We ran r2SCAN+U on alpha-NiMoO₄ (space group C2/m) and found that its calculated density is 4.92 g/cc and its E_compound − E_competing phases is -61 meV atom⁻¹.
When Zr3ZnO (space group Cmcm) is calculated with r2SCAN, harmonic, the maximum phonon wavenumber at the r2SCAN level is 428 cm⁻¹, the minimum r2SCAN phonon frequency at cell-doubling zone-boundary points (negative if imaginary) is 58 cm⁻¹, the ratio of the frequencies just above and just below the lowest phonon gap in r2SCAN (1 for a gapless spectrum) is 1.57 and the harmonic ρc_v(298 K) from r2SCAN is 2.215 MJ/(m³·K).
When the (131) Y₄ZnS₂ surface (space group Cmcm) is calculated with r²SCAN, the surface energy σ is 1.0 J/m².
When CuInGeSe4 (space group I-4) is calculated with r2SCAN+rVV10, the mean atomic volume is 25 Å³/atom.